Relaxed structures from a DFT study of one He atom in amorphous As2Se3

They can include metastable forms, forms that only their symmetry keeps from distorting, and reference structures, such as a clean host or a free molecule. Many lattices were held, and may come from another functional. Learned potentials proposed many of the starting structures, and made any amorphous part.

A cell of the film with one added He (42 As, 1 He and 63 Se atoms), relaxed in r2SCAN+rVV10:
106
Lattice="14.4986 0.0658 0.3982 0.066 14.5726 -0.5141 0.3982 -0.5143 14.3585" pbc="T T T"
Se 4.458 5.531 0.216
As 11.856 3.505 0.436
Se 8.567 13.62 0.533
As 0.991 13.893 0.538
Se 7.712 3.258 0.558
Se 12.493 7.072 0.881
As 0.074 5.884 0.963
As 8.857 8.6 1.341
Se 3.268 14.089 1.296
Se 0.356 11.677 1.383
Se 10.985 1.601 1.638
Se 2.711 3.305 1.567
Se 13.823 3.659 1.812
Se 10.148 10.536 1.803
Se 3.96 10.325 1.87
As 4.949 4.131 2.08
As 7.085 12.867 2.265
As 8.924 2.44 2.536
As 3.514 8.056 2.678
As 9.728 4.808 2.803
Se 1.162 8.563 2.831
Se 6.879 8.515 2.865
Se 5.953 0.412 3.209
Se 11.592 13.217 3.203
Se 0.178 6.478 3.305
As 5.47 10.488 3.721
Se 10.246 7.871 3.798
As 13.873 12.609 3.816
As 2.192 3.705 3.922
Se 7.61 5.224 3.869
As 2.222 -0.065 3.955
Se 4.091 5.174 4.17
Se 8.296 13.102 4.35
Se 11.21 4.56 4.676
As 8.151 7.489 4.72
Se 3.629 12.984 4.714
Se 13.153 10.551 4.833
Se 4.315 8.751 4.916
As 10.959 11.625 4.946
Se 13.611 1.717 4.954
Se 3.366 1.803 4.95
As 11.201 2.193 5.103
As 1.724 11.722 5.519
As 6.548 0.12 5.619
Se 7.666 2.243 5.762
Se 7.639 10.405 6.48
Se 11.171 13.335 6.677
As 2.029 4.438 6.955
Se 2.474 6.782 6.968
Se 0.732 13.395 7.006
As 6.015 11.977 7.209
As 13.799 2.204 7.301
Se 14.131 4.609 7.392
Se 10.98 6.774 7.378
Se 2.926 10.728 7.361
Se 11.414 2.431 7.54
Se 14.11 8.757 7.727
Se 8.063 4.87 7.791
Se 7.579 13.737 7.943
Se 10.755 10.026 7.954
As 8.089 2.474 8.136
Se 3.803 -0.07 8.332
As 12.11 11.976 8.424
As 7.809 8.943 8.453
As 0.876 7.206 8.724
As 2.373 12.762 8.669
Se 5.41 8.695 8.845
As 12.078 8.273 8.941
As 10.064 5.311 9.053
Se 5.923 2.489 9.173
Se 2.668 4.043 9.282
As 5.551 10.978 9.534
As 5.729 0.166 9.807
He 12.837 0.95 9.874
Se 2.191 8.678 10.115
Se 7.851 10.659 10.141
As 0.73 3.078 10.236
Se 11.016 12.999 10.32
Se 9.165 6.988 10.615
Se 14.14 10.999 10.644
Se 1.544 0.86 10.894
Se 4.814 5.805 10.995
As 13.215 13.145 11.372
Se 8.728 3.729 11.608
As 2.79 6.921 11.702
As 4.054 13.581 11.679
Se 12.117 5.152 11.781
Se 8.241 0.245 12.188
As 6.066 7.53 12.163
Se 1.286 3.885 12.442
As 9.852 5.669 12.52
Se 11.929 8.794 12.604
Se 1.944 12.734 12.635
Se 5.888 12.462 12.799
As 13.372 6.88 12.899
As 13.906 10.215 12.924
Se 4.573 1.181 13.015
Se 13.032 1.506 13.024
As 0.894 1.571 13.134
As 9.545 2.048 13.12
Se 4.006 8.506 13.052
Se 12.896 12.301 13.624
As 6.596 0.099 13.994
Se 6.868 6.193 14.045
Se 7.944 9.448 14.026
As 9.81 10.962 14.022

A cell of the film with one added He (42 As, 1 He and 63 Se atoms), relaxed in r2SCAN+rVV10:
106
Lattice="14.4986 0.0658 0.3982 0.066 14.5726 -0.5141 0.3982 -0.5143 14.3585" pbc="T T T"
He 1.003 8.845 -0.28
Se 4.463 5.579 0.205
As 11.839 3.492 0.435
Se 8.543 13.622 0.547
As 0.967 13.869 0.519
Se 7.748 3.254 0.562
Se 12.453 7.084 0.903
As 8.818 8.577 1.324
Se 3.243 14.082 1.281
As 14.527 5.957 1.409
Se 0.333 11.651 1.36
Se 11.003 1.565 1.619
Se 2.682 3.329 1.555
Se 13.787 3.658 1.835
Se 10.096 10.52 1.808
Se 3.881 10.271 1.948
As 4.923 4.136 2.047
As 7.029 12.881 2.258
As 8.943 2.39 2.534
As 3.471 7.996 2.766
As 9.758 4.749 2.864
Se 6.855 8.45 2.856
Se 1.131 8.521 2.999
Se 11.561 13.192 3.142
Se 5.924 0.439 3.208
As 5.471 10.425 3.727
Se 14.602 6.503 3.766
Se 10.236 7.842 3.778
As 13.841 12.594 3.783
As 2.199 -0.084 3.941
As 2.169 3.692 3.919
Se 7.621 5.182 3.875
Se 4.083 5.14 4.177
Se 8.242 13.088 4.344
As 8.151 7.454 4.714
Se 3.624 12.98 4.699
Se 11.21 4.485 4.765
Se 13.117 10.548 4.823
Se 3.331 1.787 4.941
As 10.92 11.619 4.898
Se 4.367 8.685 4.97
Se 13.615 1.659 5.104
As 11.201 2.125 5.223
As 1.716 11.733 5.503
As 6.518 0.129 5.619
Se 7.662 2.237 5.76
Se 7.647 10.401 6.476
Se 11.131 13.339 6.616
Se 2.422 6.782 6.932
As 2.002 4.436 6.971
Se 0.738 13.426 6.981
As 6.011 11.963 7.199
As 13.789 2.184 7.446
Se 10.998 6.811 7.375
Se 2.904 10.735 7.352
Se 14.106 4.593 7.456
Se 11.399 2.376 7.667
Se 8.102 4.861 7.784
Se 14.111 8.811 7.756
Se 7.568 13.733 7.921
Se 10.751 10.085 8.044
As 8.095 2.465 8.132
Se 3.793 -0.059 8.322
As 12.181 12.032 8.333
As 7.825 8.952 8.454
As 0.877 7.236 8.732
As 2.363 12.774 8.655
Se 5.425 8.686 8.829
As 10.116 5.303 9.028
As 12.079 8.302 8.965
Se 5.925 2.49 9.167
Se 2.676 4.092 9.299
As 5.54 10.967 9.525
As 5.726 0.165 9.792
Se 2.251 8.686 10.091
Se 7.841 10.668 10.142
Se 11.221 13.336 10.124
As 0.746 3.122 10.263
Se 9.207 6.964 10.601
Se 14.09 11.028 10.6
Se 1.564 0.899 10.892
Se 4.909 5.79 10.93
As 13.329 13.236 11.345
Se 8.785 3.699 11.588
As 2.926 6.953 11.678
As 4.054 13.579 11.671
Se 12.168 5.178 11.79
As 6.223 7.482 12.088
Se 8.249 0.23 12.173
Se 1.317 3.913 12.471
As 9.888 5.647 12.507
Se 11.889 8.809 12.612
Se 1.943 12.714 12.62
Se 5.885 12.462 12.798
As 13.37 6.925 12.931
Se 4.211 8.566 12.926
As 13.834 10.287 12.896
Se 4.575 1.177 13.005
Se 13.045 1.547 12.983
As 0.901 1.595 13.132
As 9.566 2.018 13.119
Se 12.804 12.367 13.558
As 6.605 0.097 13.98
Se 6.921 6.143 14.027
As 9.749 10.954 14.035
Se 7.865 9.46 14.068

A cell of the film with one added He (42 As, 1 He and 63 Se atoms), relaxed in r2SCAN+rVV10:
106
Lattice="14.4986 0.0658 0.3982 0.066 14.5726 -0.5141 0.3982 -0.5143 14.3585" pbc="T T T"
Se 4.486 5.554 0.177
As 11.839 3.487 0.481
Se 8.564 13.674 0.509
As 0.953 13.824 0.463
Se 7.788 3.219 0.687
Se 12.503 7.075 0.826
He 9.323 5.891 0.871
As 0.063 5.867 0.975
Se 3.217 14.06 1.238
As 8.922 8.691 1.321
Se 0.343 11.577 1.276
Se 2.71 3.322 1.521
Se 11.044 1.511 1.601
Se 10.218 10.631 1.724
Se 13.768 3.673 1.908
Se 4.02 10.293 1.894
As 4.939 4.136 2.037
As 7.106 12.877 2.247
As 9.007 2.263 2.618
As 3.547 8.028 2.691
Se 1.197 8.563 2.846
Se 6.984 8.498 2.89
Se 5.892 0.389 3.164
As 9.937 4.524 3.165
Se 11.702 13.31 3.172
Se 0.169 6.498 3.308
Se 10.407 7.924 3.722
As 5.54 10.43 3.74
As 13.952 12.548 3.74
As 2.163 -0.061 3.885
As 2.17 3.703 3.874
Se 7.759 5.233 3.888
Se 4.067 5.162 4.151
Se 8.325 13.205 4.312
As 8.363 7.502 4.708
Se 3.543 12.994 4.676
As 10.921 11.676 4.817
Se 3.324 1.792 4.891
Se 4.385 8.693 4.925
Se 13.116 10.594 4.864
Se 11.167 4.121 5.186
Se 13.596 1.349 5.5
As 1.653 11.775 5.543
As 6.467 0.119 5.58
Se 7.419 2.315 5.689
As 11.205 1.771 5.752
Se 7.631 10.444 6.424
Se 10.905 13.278 6.672
As 2.087 4.432 6.986
Se 2.506 6.781 6.974
Se 0.731 13.455 7.075
As 6.027 12.029 7.172
Se 11.015 6.75 7.32
Se 2.939 10.771 7.326
Se 14.188 4.609 7.394
As 13.946 2.219 7.726
Se 14.129 8.733 7.702
Se 7.984 4.92 7.772
Se 10.774 10.003 7.904
Se 7.589 13.798 7.904
As 8.059 2.519 8.014
Se 11.572 2.255 8.138
Se 3.811 -0.023 8.318
As 12.096 11.996 8.315
As 7.818 8.986 8.393
As 0.9 7.208 8.723
As 2.419 12.787 8.675
Se 5.42 8.751 8.815
As 12.084 8.251 8.901
As 10.023 5.314 8.985
Se 5.999 2.526 9.245
Se 2.687 4.079 9.333
As 5.581 11.03 9.503
As 5.746 0.19 9.79
Se 2.21 8.709 10.093
Se 7.888 10.701 10.082
Se 11.063 13.084 10.205
As 0.743 3.114 10.275
Se 9.174 7.026 10.516
Se 14.162 11.064 10.522
Se 1.546 0.889 10.912
Se 4.861 5.855 10.976
As 13.254 13.211 11.27
Se 8.75 3.779 11.667
Se 12.154 5.2 11.702
As 2.842 6.976 11.694
As 4.105 13.612 11.656
Se 8.287 0.319 12.194
As 6.126 7.565 12.152
As 9.909 5.767 12.433
Se 1.317 3.909 12.487
Se 11.996 8.818 12.547
Se 1.977 12.731 12.564
As 13.955 10.267 12.806
Se 5.938 12.49 12.775
As 13.431 6.899 12.855
Se 4.603 1.207 13.01
Se 13.047 1.56 13.012
Se 4.073 8.578 13.01
As 0.9 1.588 13.151
As 9.584 2.105 13.18
Se 12.91 12.334 13.514
As 6.639 0.123 13.991
As 9.794 11.027 13.964
Se 6.895 6.233 14.052
Se 7.919 9.529 14.066

A cell of the film with one added He (42 As, 1 He and 63 Se atoms), relaxed in r2SCAN+rVV10:
106
Lattice="14.4986 0.0658 0.3982 0.066 14.5726 -0.5141 0.3982 -0.5143 14.3585" pbc="T T T"
Se 4.468 5.462 0.127
As 11.829 3.48 0.373
Se 8.542 13.605 0.505
As 0.995 13.882 0.5
Se 7.746 3.2 0.563
As 0.115 5.825 0.792
Se 12.54 7.069 0.802
As 8.85 8.568 1.329
Se 0.354 11.669 1.341
Se 3.272 14.076 1.262
Se 2.686 3.267 1.506
Se 11.035 1.563 1.6
Se 13.809 3.641 1.727
Se 3.962 10.349 1.823
Se 10.114 10.528 1.769
As 4.923 4.089 2.018
As 7.063 12.865 2.243
As 8.969 2.364 2.527
As 3.541 8.053 2.57
Se 1.186 8.519 2.693
As 9.745 4.741 2.825
Se 6.857 8.491 2.817
Se 0.29 6.388 3.125
Se 11.572 13.193 3.141
Se 5.954 0.421 3.186
Se 10.186 7.839 3.745
As 5.456 10.472 3.686
Se 7.589 5.169 3.81
As 13.865 12.617 3.76
As 2.224 -0.057 3.917
As 2.172 3.697 3.863
Se 4.065 5.176 4.093
Se 8.276 13.081 4.33
Se 11.182 4.51 4.739
As 8.096 7.436 4.675
Se 3.626 12.988 4.678
Se 4.296 8.711 4.837
Se 13.171 10.562 4.792
Se 3.366 1.815 4.906
As 10.959 11.602 4.887
Se 13.59 1.679 5.048
As 11.177 2.149 5.186
He 12.759 7.524 5.342
As 1.704 11.739 5.458
As 6.531 0.103 5.598
Se 7.637 2.232 5.75
Se 7.628 10.359 6.467
Se 11.163 13.313 6.612
As 1.946 4.482 6.858
Se 2.374 6.826 6.903
Se 0.731 13.413 6.96
As 6 11.939 7.165
Se 2.881 10.7 7.292
As 13.767 2.215 7.386
Se 14.052 4.63 7.38
Se 10.879 6.802 7.42
Se 11.377 2.372 7.631
Se 8.019 4.849 7.787
Se 14.046 8.804 7.824
Se 7.568 13.695 7.898
As 8.069 2.454 8.122
Se 10.723 10.079 8.071
Se 3.804 -0.107 8.301
As 12.194 12 8.341
As 7.779 8.928 8.462
As 2.358 12.732 8.62
As 0.847 7.212 8.735
Se 5.376 8.667 8.815
As 12.006 8.271 9.003
As 10.009 5.298 9.064
Se 5.909 2.443 9.171
Se 2.656 4.03 9.157
As 5.491 10.954 9.492
As 5.731 0.115 9.78
As 0.728 3.062 10.127
Se 2.195 8.669 10.102
Se 7.78 10.652 10.141
Se 11.254 13.352 10.106
Se 14.103 11.023 10.61
Se 9.096 6.942 10.657
Se 1.542 0.85 10.801
Se 4.814 5.782 10.961
As 13.339 13.227 11.363
Se 8.732 3.67 11.613
As 4.037 13.551 11.634
Se 12.106 5.169 11.722
As 2.806 6.915 11.689
As 6.089 7.497 12.127
Se 8.236 0.19 12.154
Se 1.293 3.875 12.33
As 9.843 5.615 12.532
Se 11.876 8.812 12.579
Se 1.935 12.702 12.602
As 13.354 6.914 12.815
Se 5.859 12.429 12.771
Se 13.005 1.535 12.906
As 13.837 10.261 12.897
Se 4.561 1.153 12.959
As 0.872 1.572 13.033
Se 4.039 8.494 13.027
As 9.549 1.978 13.107
Se 12.802 12.338 13.568
As 6.578 0.064 13.95
Se 6.877 6.148 14.01
Se 7.88 9.434 14.026
As 9.75 10.933 13.987

A cell of the film with one added He (42 As, 1 He and 63 Se atoms), relaxed in r2SCAN+rVV10:
106
Lattice="14.1079 -0.1771 -0.0477 -0.1862 14.6482 0.2747 -0.0532 0.2652 14.6009" pbc="T T T"
As 3.02 11.687 0.419
Se 4.644 9.925 0.736
As 9.67 6.181 0.811
As 10.57 12.57 0.945
Se 0.153 6.144 0.955
Se 2.379 6.94 1.046
Se 8.482 0.683 1.324
Se 2.529 0.473 1.421
As 12.345 0.737 1.487
As 4.617 1.743 1.459
Se 12.343 11.162 1.739
Se 10.42 8.177 1.905
Se 6.367 6.381 1.978
As 0.1 12.918 2.046
Se 3.9 3.983 2.076
Se 8.647 11.571 2.182
Se 5.43 13.326 2.168
Se 1.616 11.028 2.286
As 10.324 1.543 2.734
Se 13.522 2.439 2.735
As 7.008 8.408 3.115
As 7.642 13.716 3.197
As 12.049 7.42 3.564
As 7.639 5.129 3.69
Se 11.117 5.206 3.71
Se 4.84 9.426 3.812
As 1.028 1.225 3.947
As 4.088 13.45 4.174
Se 4.221 1.231 4.427
Se -0.126 13.645 4.354
Se 3.183 6.751 4.58
Se 10.21 14.43 4.589
As 1.885 4.728 5.003
As 6.555 1.701 5.086
Se 7.54 7.111 5.074
Se 6.105 4.086 5.245
Se 13.928 10.262 5.189
Se 10.945 8.66 5.335
As 12.228 4.446 5.74
Se 5.794 12.848 5.761
Se 0.047 6.08 5.902
As 2.119 10.593 6.002
Se 9.476 2.654 6.06
Se 5.223 9.307 6.106
Se 0.155 1.824 6.154
As 12.99 8.621 6.651
As 10.925 0.892 6.795
As 3.827 7.415 6.817
Se 3.052 4.098 6.986
As 2.178 1.865 7.437
Se 11.004 5.736 7.388
As 11.001 11.568 7.447
Se 6.375 1.306 7.476
Se 1.733 12.443 7.549
As 4.594 14.127 7.453
Se 8.657 10.854 7.568
Se 2.044 8.871 7.672
As 9.704 3.869 8.193
Se 9.123 14.225 8.313
Se 12.145 9.815 8.592
Se 6.564 8.346 8.672
As 8.969 8.767 8.707
As 13.768 4.035 8.902
Se 11.337 2.336 9.018
Se 5.164 12.642 9.274
Se 12.767 14.071 9.412
Se 1.174 2.364 9.548
Se 1.117 6.178 9.468
As 10.676 12.819 9.533
As 2.892 11.795 9.56
Se 6.168 4.393 10.294
Se 3.913 7.328 10.433
Se 9.369 6.045 10.625
Se 2.039 13.831 10.606
Se 6.543 0.789 10.811
Se 9.007 9.746 10.932
As 6.17 8.056 11.004
As -0.135 12.859 11.014
As 8.601 2.057 11.106
Se 12.799 4.293 11.093
As 4.115 5.108 11.393
As 7.601 13.459 11.648
As 0.646 5.827 11.776
Se 5.507 10.224 11.846
Se 9.693 0.123 12.049
Se 13.828 7.836 11.974
As 7.555 5.32 12.062
As 10.104 7.883 12.083
He 12.256 10.43 12.139
As 13.198 1.264 12.261
Se 1.177 2.47 12.98
Se 8.38 3.334 13.16
As 3.784 9.143 13.241
Se 1.928 10.703 13.198
Se 13.421 13.591 13.182
As 2.59 0.636 13.55
Se 5.032 5.793 13.542
Se 4.549 2.034 13.583
Se 9.859 11.554 13.59
Se 8.409 7.827 13.805
Se 6.483 13.243 13.807
Se 11.76 2.096 14.046
Se 11.526 5.824 14.039
As 12.921 7.805 14.197
As 7.569 11.217 14.475
As 2.955 5.094 14.629

A cell of the film with one added He (42 As, 1 He and 63 Se atoms), relaxed in r2SCAN+rVV10:
106
Lattice="14.1079 -0.1771 -0.0477 -0.1862 14.6482 0.2747 -0.0532 0.2652 14.6009" pbc="T T T"
As 3.052 11.667 0.414
Se 4.677 9.901 0.684
As 9.682 6.207 0.818
Se 0.115 6.178 0.923
As 10.655 12.557 0.91
Se 2.355 6.933 1.086
Se 8.492 0.67 1.329
Se 2.568 0.46 1.418
As 12.372 0.759 1.435
As 4.646 1.741 1.455
Se 12.402 11.15 1.753
Se 10.451 8.197 1.915
Se 6.37 6.362 1.953
As 0.158 12.908 2.04
Se 3.893 3.968 2.089
Se 8.719 11.56 2.143
Se 5.474 13.296 2.17
Se 1.679 11.031 2.313
As 10.35 1.54 2.704
Se 13.545 2.453 2.688
As 7.007 8.402 3.07
As 7.688 13.677 3.189
As 12.083 7.414 3.567
As 7.653 5.121 3.661
Se 11.138 5.201 3.677
Se 4.838 9.405 3.781
As 1.045 1.248 3.915
As 4.12 13.431 4.172
Se -0.088 13.662 4.334
Se 4.23 1.213 4.414
Se 10.277 14.416 4.544
Se 3.126 6.755 4.571
As 1.825 4.736 4.99
Se 7.579 7.118 5.027
As 6.559 1.71 5.076
Se 6.116 4.097 5.223
Se 13.935 10.285 5.212
Se 10.98 8.62 5.358
As 12.172 4.442 5.739
Se 5.791 12.847 5.804
Se -0.001 6.072 5.942
Se 9.469 2.611 6.016
As 2.133 10.623 6.009
Se 0.114 1.84 6.102
Se 5.218 9.276 6.075
As 13.026 8.628 6.678
As 10.92 0.854 6.766
As 3.8 7.409 6.803
Se 3.044 4.064 6.927
As 2.098 1.874 7.432
Se 10.879 5.721 7.35
As 4.57 14.189 7.447
Se 6.367 1.346 7.465
Se 8.626 10.79 7.525
As 10.965 11.527 7.45
Se 1.736 12.476 7.551
Se 2.059 8.904 7.683
As 9.633 3.815 8.159
Se 9.095 14.203 8.267
Se 6.534 8.273 8.644
Se 12.123 9.797 8.613
As 8.93 8.73 8.712
As 13.619 4.073 8.862
Se 11.29 2.316 8.998
Se 1.019 6.203 9.399
Se 5.114 12.838 9.368
Se 12.706 14.008 9.442
Se 1.014 2.405 9.489
As 10.605 12.783 9.521
As 2.885 11.837 9.568
He 3.987 1.8 10.171
Se 6.178 4.371 10.37
Se 3.861 7.256 10.405
Se 9.333 6.008 10.677
Se 1.923 13.793 10.655
Se 6.791 0.917 10.858
Se 8.928 9.726 10.928
As 6.107 8.02 10.978
As 13.869 12.622 11.032
Se 12.749 4.316 11.101
As 8.811 2.17 11.353
As 4.091 5.062 11.416
As 0.602 5.87 11.716
As 7.78 13.54 11.672
Se 5.421 10.193 11.778
Se 13.789 7.893 11.936
As 7.519 5.355 12.145
As 10.082 7.891 12.073
Se 9.828 0.164 12.24
As 13.233 1.275 12.24
Se 1.237 2.45 12.938
As 3.741 9.12 13.219
Se 1.887 10.686 13.236
Se 13.393 13.61 13.231
Se 8.329 3.434 13.384
As 2.629 0.619 13.546
Se 4.59 2.015 13.581
Se 4.976 5.799 13.557
Se 9.961 11.529 13.557
Se 8.409 7.85 13.818
Se 6.561 13.227 13.769
Se 11.839 2.192 14.02
Se 11.523 5.879 14.015
As 12.911 7.868 14.171
As 7.658 11.216 14.436
As 2.914 5.091 14.661

A cell of the film with one added He (42 As, 1 He and 63 Se atoms), relaxed in r2SCAN+rVV10:
106
Lattice="14.1079 -0.1771 -0.0477 -0.1862 14.6482 0.2747 -0.0532 0.2652 14.6009" pbc="T T T"
As 3.075 11.665 0.429
As 9.652 6.205 0.787
Se 4.72 9.925 0.761
Se 0.157 6.178 0.893
As 10.641 12.545 0.911
Se 2.39 6.954 1.018
He 7.269 3.596 1.065
Se 8.577 0.622 1.343
Se 2.558 0.446 1.447
As 4.612 1.764 1.449
As 12.393 0.715 1.547
Se 12.397 11.14 1.748
Se 10.394 8.187 1.904
Se 6.375 6.428 2.03
Se 3.861 3.991 2.068
Se 8.718 11.524 2.145
As 0.149 12.903 2.054
Se 5.478 13.325 2.16
Se 1.677 11.027 2.311
As 10.372 1.504 2.798
Se 13.566 2.445 2.752
As 6.987 8.444 3.193
As 7.681 13.649 3.178
As 12.036 7.418 3.545
Se 11.111 5.202 3.699
As 7.621 5.171 3.762
Se 4.797 9.448 3.839
As 1.055 1.224 3.981
As 4.127 13.447 4.168
Se 4.244 1.231 4.409
Se -0.095 13.639 4.36
Se 3.191 6.732 4.605
Se 10.24 14.418 4.691
As 1.894 4.71 5.034
As 6.558 1.709 5.118
Se 7.468 7.136 5.159
Se 13.902 10.254 5.159
Se 6.066 4.089 5.274
Se 10.922 8.657 5.306
As 12.227 4.447 5.731
Se 5.832 12.862 5.759
Se 0.048 6.073 5.886
As 2.077 10.607 6.008
Se 9.439 2.697 6.102
Se 5.165 9.348 6.137
Se 0.15 1.802 6.183
As 12.963 8.618 6.626
As 10.899 0.922 6.779
As 3.798 7.434 6.843
Se 3.029 4.092 7.04
Se 11.037 5.758 7.384
As 10.988 11.576 7.386
As 4.558 14.09 7.436
Se 6.31 1.29 7.506
As 2.16 1.855 7.489
Se 8.641 10.87 7.513
Se 1.642 12.436 7.564
Se 1.985 8.871 7.666
As 9.721 3.921 8.23
Se 9.102 14.24 8.276
Se 12.122 9.832 8.556
Se 6.55 8.387 8.681
As 8.953 8.803 8.694
As 13.762 4.04 8.946
Se 11.321 2.388 9.099
Se 5.08 12.57 9.244
Se 12.723 14.062 9.443
Se 1.153 6.167 9.485
As 10.636 12.806 9.485
Se 1.144 2.349 9.594
As 2.805 11.751 9.554
Se 6.178 4.413 10.252
Se 3.924 7.35 10.47
Se 9.393 6.153 10.567
Se 1.958 13.761 10.659
Se 6.436 0.702 10.795
As 8.558 1.93 10.801
Se 9 9.816 10.909
As 6.191 8.063 11.014
As 13.872 12.645 11.008
Se 12.811 4.343 11.136
As 4.144 5.118 11.397
As 7.53 13.399 11.601
As 0.64 5.914 11.791
Se 13.775 7.923 11.937
Se 5.533 10.223 11.871
As 7.642 5.261 11.987
As 10.085 7.965 12.081
Se 9.502 14.713 12.094
As 13.134 1.269 12.317
Se 8.616 3.234 12.833
Se 1.112 2.473 13.043
Se 1.964 10.647 13.244
Se 13.352 13.59 13.218
As 3.842 9.115 13.283
Se 5.086 5.752 13.548
Se 9.952 11.543 13.542
As 2.543 0.639 13.572
Se 4.493 2.045 13.569
Se 8.377 7.848 13.794
Se 6.569 13.246 13.831
Se 11.518 5.873 14.015
Se 11.696 2.046 14.124
As 12.904 7.864 14.172
As 7.653 11.196 14.434
As 2.973 5.107 14.599

A cell of the film with one added He (42 As, 1 He and 63 Se atoms), relaxed in r2SCAN+rVV10:
106
Lattice="14.1079 -0.1771 -0.0477 -0.1862 14.6482 0.2747 -0.0532 0.2652 14.6009" pbc="T T T"
As 3.016 11.662 0.43
Se 4.659 9.913 0.722
As 9.659 6.19 0.785
Se 0.107 6.159 0.892
As 10.633 12.561 0.925
Se 2.343 6.919 1.07
Se 8.514 0.669 1.332
Se 2.552 0.459 1.43
As 4.633 1.737 1.442
As 12.366 0.744 1.514
Se 12.374 11.151 1.775
Se 6.34 6.367 1.929
Se 10.411 8.172 1.905
Se 3.902 3.971 2.069
Se 8.698 11.556 2.144
As 0.129 12.91 2.073
Se 5.46 13.303 2.156
Se 1.649 11.03 2.333
As 10.338 1.527 2.764
Se 13.54 2.448 2.762
As 6.973 8.408 3.045
As 7.668 13.681 3.181
As 7.618 5.128 3.641
As 12.04 7.403 3.562
Se 11.1 5.196 3.722
Se 4.805 9.417 3.754
As 1.051 1.233 3.967
As 4.122 13.415 4.168
Se 4.245 1.198 4.406
Se -0.101 13.653 4.377
Se 3.189 6.731 4.564
Se 10.224 14.404 4.609
As 1.9 4.71 5.008
Se 7.517 7.127 5.005
As 6.571 1.691 5.062
Se 6.069 4.067 5.172
Se 13.913 10.269 5.204
Se 10.94 8.64 5.338
As 12.245 4.431 5.736
Se 5.828 12.837 5.765
Se 0.059 6.072 5.88
Se 5.208 9.318 6.048
As 2.112 10.604 5.997
Se 9.498 2.658 6.093
Se 0.179 1.808 6.182
As 12.984 8.61 6.652
As 10.941 0.869 6.776
As 3.844 7.42 6.791
Se 3.063 4.106 7
Se 11.06 5.706 7.421
As 11.004 11.561 7.444
As 4.598 14.13 7.436
Se 6.378 1.308 7.456
As 2.203 1.869 7.465
Se 8.65 10.883 7.53
Se 1.728 12.443 7.559
He 7.469 5.646 7.674
Se 2.055 8.87 7.653
As 9.783 3.827 8.247
Se 9.136 14.235 8.317
Se 12.112 9.787 8.594
Se 6.471 8.522 8.674
As 8.893 8.809 8.703
As 13.774 4.018 8.905
Se 11.413 2.286 9.036
Se 5.144 12.691 9.301
Se 1.082 6.208 9.435
Se 12.78 14.013 9.449
As 10.667 12.803 9.533
Se 1.202 2.37 9.575
As 2.892 11.772 9.556
Se 6.13 4.379 10.313
Se 3.864 7.318 10.419
Se 9.314 6.072 10.6
Se 2.003 13.752 10.674
Se 6.59 0.815 10.813
Se 8.957 9.783 10.932
As 6.111 8.079 10.986
As 8.647 2.077 11.124
Se 12.807 4.305 11.095
As -0.183 12.796 11.089
As 4.073 5.106 11.394
As 7.645 13.48 11.637
As 0.62 5.903 11.745
Se 13.758 7.908 11.924
Se 5.431 10.219 11.867
Se 9.732 0.139 12.063
As 7.525 5.329 12.06
As 10.067 7.911 12.054
As 13.183 1.263 12.288
Se 1.162 2.471 12.999
Se 8.386 3.364 13.169
Se 13.394 13.593 13.236
As 3.739 9.11 13.262
Se 1.86 10.647 13.271
Se 4.994 5.791 13.537
As 2.575 0.633 13.558
Se 4.538 2.024 13.568
Se 9.939 11.548 13.557
Se 8.389 7.845 13.796
Se 6.537 13.238 13.797
Se 11.507 5.865 13.99
Se 11.763 2.112 14.082
As 12.888 7.858 14.162
As 7.642 11.213 14.439
As 2.926 5.086 14.636
